First-principles data

We ran r²SCAN+U on KV(SO₄)₂ (C2/m) and found that its K phonon band center is 106 cm^-1, its V phonon band center is 297 cm^-1, its S phonon band center is 684 cm^-1 and its O phonon band center is 512 cm^-1. We ran DFT-r2SCAN on AlB2-type ScB₂ (P6/mmm) and found that its Sc phonon band center is 280 cm^-1 and its B phonon band center is 592 cm^-1. When RhPS₄ (P1̄) is calculated with r²SCAN+rVV10, the Rh phonon band center is 186 cm^-1, the P phonon band center is 401 cm^-1 and the S phonon band center is 265 cm^-1. We ran r²SCAN+rVV10 on Ba₂OSe (Pnma) and found that its Ba phonon band center is 92 cm^-1, its O phonon band center is 264 cm^-1 and its Se phonon band center is 111 cm^-1. When CaMn₂PN (Cmcm) is calculated with DFT-r2SCAN, the Ca phonon band center is 198 cm^-1, the Mn phonon band center is 217 cm^-1, the P phonon band center is 279 cm^-1 and the N phonon band center is 449 cm^-1. We ran DFT-r2SCAN on Ba₂CuO₂F₂ (I4/mmm) and found that its Ba phonon band center is 110 cm^-1, its Cu phonon band center is 217 cm^-1, its O phonon band center is 356 cm^-1 and its F phonon band center is 174 cm^-1. When strontium gallium sulfide (SrGa₄S₇) (Pmn2₁) is calculated with DFT-r2SCAN, the Sr phonon band center is 68 cm^-1, the Ga phonon band center is 185 cm^-1 and the S phonon band center is 254 cm^-1. We ran DFT-r2SCAN on Ba3P14 (P21/c) and found that its Ba phonon band center is 71 cm^-1 and its P phonon band center is 275 cm^-1. When triclinic BiNbO₄ is calculated with DFT-r2SCAN, the Bi phonon band center is 97 cm^-1, the Nb phonon band center is 253 cm^-1 and the O phonon band center is 400 cm^-1. We ran DFT-r2SCAN on GeO₂ (I4̄m2) and found that its Ge phonon band center is 301 cm^-1 and its O phonon band center is 491 cm^-1. When cubic ZrW₂O₈ (P2₁3) is calculated with DFT-r2SCAN, the Zr phonon band center is 225 cm^-1, the W phonon band center is 204 cm^-1 and the O phonon band center is 442 cm^-1. When C2H7NS (Cc) is calculated with r²SCAN+rVV10, the C phonon band center is 761 cm^-1, the H phonon band center is 1686 cm^-1, the N phonon band center is 686 cm^-1 and the S phonon band center is 218 cm^-1. We ran DFT-r2SCAN on scandium selenide (Sc₂Se₃) (C2/m) and found that its Sc phonon band center is 197 cm^-1 and its Se phonon band center is 142 cm^-1. When Sr₃Y(BO₃)₃ (R3̄) is calculated with DFT-r2SCAN, the Sr phonon band center is 131 cm^-1, the Y phonon band center is 193 cm^-1, the B phonon band center is 900 cm^-1 and the O phonon band center is 456 cm^-1. When Sc4Co7Ge6 (Im-3m) is calculated with DFT-r2SCAN, the Sc phonon band center is 216 cm^-1, the Co phonon band center is 210 cm^-1 and the Ge phonon band center is 191 cm^-1. When tavorite LiFe(SO4)F (P-1) is calculated with r²SCAN+U, the Li phonon band center is 356 cm^-1, the Fe phonon band center is 202 cm^-1, the S phonon band center is 685 cm^-1, the O phonon band center is 509 cm^-1 and the F phonon band center is 284 cm^-1. When strontium aluminum tungsten oxide (Sr₃Al₂WO₉) (P3̄m1) is calculated with DFT-r2SCAN, the Sr phonon band center is 144 cm^-1, the Al phonon band center is 402 cm^-1, the W phonon band center is 208 cm^-1 and the O phonon band center is 448 cm^-1. We ran DFT-r2SCAN on RhSn (P213) and found that its Rh phonon band center is 137 cm^-1 and its Sn phonon band center is 143 cm^-1. When KScTeSe (R3m) is calculated with r²SCAN+rVV10, the K phonon band center is 124 cm^-1, the Sc phonon band center is 183 cm^-1, the Te phonon band center is 103 cm^-1 and the Se phonon band center is 128 cm^-1. When La2ScRhO6 (P21/c) is calculated with DFT-r2SCAN, the La phonon band center is 126 cm^-1, the Sc phonon band center is 306 cm^-1, the Rh phonon band center is 249 cm^-1 and the O phonon band center is 398 cm^-1. When cesium strontium cadmium telluride (Cs₂SrCd₂Te₄) (C2/m) is calculated with r²SCAN+rVV10, the Cs phonon band center is 53 cm^-1, the Sr phonon band center is 106 cm^-1, the Cd phonon band center is 91 cm^-1 and the Te phonon band center is 89 cm^-1. When calcium tungsten nitride (Ca₂WN₃) (P1̄) is calculated with DFT-r2SCAN, the Ca phonon band center is 199 cm^-1, the W phonon band center is 186 cm^-1 and the N phonon band center is 471 cm^-1. When titanium tin oxide (TiSn₇O₁₆) (Immm) is calculated with DFT-r2SCAN, the Ti phonon band center is 287 cm^-1, the Sn phonon band center is 213 cm^-1 and the O phonon band center is 466 cm^-1. We ran r²SCAN+rVV10 on BiGeTe₃ (C2/m) and found that its average phonon frequency is 86 cm^-1, its Debye temp. (from avg. phonon frequency) is 166 K, its maximum phonon gap is 7 cm^-1, its ZPVE is 16.1 meV atom⁻¹ and its constant-volume specific heat capacity at 298 K is 0.185 J g⁻¹ K⁻¹.